DFT results

crystal  space group  case  functional  remark  result
silicon (Si)  -  gold–indium complex (Au_{Si}–In_{Si}), in its lowest form at each charge  DD-r2SCAN  -  lowest principal value of the force dipole tensor at defect charge q = +1, Fermi level at the top of the valence band (positive when it dilates the crystal) 3.4 eV; middle of the three eigenvalues of the elastic dipole P, charge state q = +1, Fermi level pinned at the VBM, P > 0 for expansion 7.1 eV; highest principal component of the elastic dipole tensor, P_max (charge state +1, Fermi level at the valence band maximum, positive for expansion of the host) 15.2 eV
Si2N2O  Cmc21  F on O's site next to F on O's site, in its lowest form at each charge  DD-r2SCAN  not checked against measurements  minimum principal component of the elastic dipole tensor for q = 0 (positive = expansive) -16.0 eV; second-largest principal component of the elastic dipole tensor for charge state 0 (positive if the defect expands the lattice) -1.5 eV; elastic dipole tensor, max. principal value (q = 0, > 0 for expansion) 1.0 eV
4H-silicon carbide  P63mc  chlorine–phosphorus complex (Cl_{C}–P_{Si}), in its lowest form at each charge  r2SCAN  not checked against measurements  minimum principal component of the elastic dipole tensor for q = 0 (positive = expansive) 12.7 eV; second-largest principal component of the elastic dipole tensor for charge state 0 (positive if the defect expands the lattice) 17.9 eV; elastic dipole tensor, max. principal value (q = 0, > 0 for expansion) 22.4 eV
monoclinic hafnium oxide  -  calcium–niobium complex (Ca_{Hf}–Nb_{Hf}), in its lowest form at each charge  DD-r2SCAN  the pair may not be bound; the supercell may bias an open shell's anisotropy; not checked against measurements  lowest principal value of the force dipole tensor at defect charge q = -3, Fermi level at the top of the valence band (positive when it dilates the crystal) 11.1 eV; middle of the three eigenvalues of the elastic dipole P, charge state q = -3, Fermi level pinned at the VBM, P > 0 for expansion 13.4 eV; highest principal component of the elastic dipole tensor, P_max (charge state -3, Fermi level at the valence band maximum, positive for expansion of the host) 26.2 eV
zinc-blende GaP  F-43m  Cd on Ga's site next to a vacancy of P, in its lowest form at each charge  HSE06  not checked against measurements  minimum principal component of the elastic dipole tensor for q = 0 (positive = expansive) -8.9 eV; second-largest principal component of the elastic dipole tensor for charge state 0 (positive if the defect expands the lattice) -2.9 eV; elastic dipole tensor, max. principal value (q = 0, > 0 for expansion) -2.9 eV
diamond (carbon)  -  sulfur–vacancy complex (S_{C}–Va_{C}), in its lowest form at each charge  r2SCAN  -  lowest principal value of the force dipole tensor at defect charge q = -1, Fermi level at the top of the valence band (positive when it dilates the crystal) -16.4 eV; middle of the three eigenvalues of the elastic dipole P, charge state q = -1, Fermi level pinned at the VBM, P > 0 for expansion 21.1 eV; highest principal component of the elastic dipole tensor, P_max (charge state -1, Fermi level at the valence band maximum, positive for expansion of the host) 21.1 eV
wurtzite AlN  P63mc  C on N's site next to C on N's site, in its lowest form at each charge  r2SCAN  the spin is unsure; not checked against measurements  lowest principal value of the force dipole tensor at defect charge q = +2, Fermi level at the top of the valence band (positive when it dilates the crystal) 7.9 eV; middle of the three eigenvalues of the elastic dipole P, charge state q = +2, Fermi level pinned at the VBM, P > 0 for expansion 12.8 eV; highest principal component of the elastic dipole tensor, P_max (charge state +2, Fermi level at the valence band maximum, positive for expansion of the host) 24.1 eV
α-Al2O3  R-3c  Os on Al's site, in its lowest form at each charge  r2SCAN  the supercell may bias an open shell's anisotropy; not checked against measurements  lowest principal value of the force dipole tensor at defect charge q = +1, Fermi level at the top of the valence band (positive when it dilates the crystal) 7.9 eV; middle of the three eigenvalues of the elastic dipole P, charge state q = +1, Fermi level pinned at the VBM, P > 0 for expansion 10.6 eV; highest principal component of the elastic dipole tensor, P_max (charge state +1, Fermi level at the valence band maximum, positive for expansion of the host) 17.0 eV
monoclinic zirconia  P21/c  carbon–silicon complex (C_{O}–Si_{Zr}), in its lowest form at each charge  HSE06  not checked against measurements  lowest principal value of the force dipole tensor at defect charge q = -2, Fermi level at the top of the valence band (positive when it dilates the crystal) 1.2 eV; middle of the three eigenvalues of the elastic dipole P, charge state q = -2, Fermi level pinned at the VBM, P > 0 for expansion 8.6 eV; highest principal component of the elastic dipole tensor, P_max (charge state -2, Fermi level at the valence band maximum, positive for expansion of the host) 14.4 eV
gallium nitride (GaN)  -  manganese–phosphorus complex (Mn_{Ga}–P_{N}), in its lowest form at each charge  HSE06  not checked against measurements  lowest principal value of the force dipole tensor at defect charge q = +1, Fermi level at the top of the valence band (positive when it dilates the crystal) 9.7 eV; middle of the three eigenvalues of the elastic dipole P, charge state q = +1, Fermi level pinned at the VBM, P > 0 for expansion 15.4 eV; highest principal component of the elastic dipole tensor, P_max (charge state +1, Fermi level at the valence band maximum, positive for expansion of the host) 22.3 eV
beta-gallium oxide  C2/m  hafnium–nitrogen complex (Hf_{Ga}–N_{O}), in its lowest form at each charge  r2SCAN  the pair may not be bound; the supercell may bias an open shell's anisotropy; not checked against measurements  lowest principal value of the force dipole tensor at defect charge q = +1, Fermi level at the top of the valence band (positive when it dilates the crystal) 7.4 eV; middle of the three eigenvalues of the elastic dipole P, charge state q = +1, Fermi level pinned at the VBM, P > 0 for expansion 11.5 eV; highest principal component of the elastic dipole tensor, P_max (charge state +1, Fermi level at the valence band maximum, positive for expansion of the host) 13.6 eV
HfZrO4  Pc  Y on Hf's site next to Y on Zr's site, an ordered alloy, in its lowest form at each charge  HSE06  not checked against measurements  minimum principal component of the elastic dipole tensor for q = 0 (positive = expansive) 13.8 eV; second-largest principal component of the elastic dipole tensor for charge state 0 (positive if the defect expands the lattice) 28.0 eV; elastic dipole tensor, max. principal value (q = 0, > 0 for expansion) 31.5 eV